Calculated properties

reaction Cu(hfac)(vtms)* → Cu(vtms)* + hfac* on Al/Cu-terminated θ-CuAl2(101), hfac: hexafluoroacetylacetonate, vtms: vinyltrimethylsilane, SiC5H12 / r2SCAN+rVV10//rev-vdW-DF2 (remark: this method puts whole depositions too far uphill; the surface itself rearranges) / energy of reaction with all species adsorbed separately -1.11 eV